Computed values

formula; system; method; remark; core-level Ru 3d5/2 binding energy (from the Fermi level, calibrated to one measured line) [eV]; core-level Ru 3d5/2 binding-energy shift (relative to the substrate's own line) [eV]
Ru(0001), with a quarter layer of O in hcp hollows (2×2); "surface Ru atom (bonded to 9 Ru, and to O of the adsorbate; 1.2 Å below the adsorbate-free surface's top heavy atom) beside intact adsorbed tBuCOOH, coverage 0.99 per nm²"; RPBE ΔSCF on r²SCAN+rVV10 geometries; its lab check passed, but had no case like this; 279.78; -0.22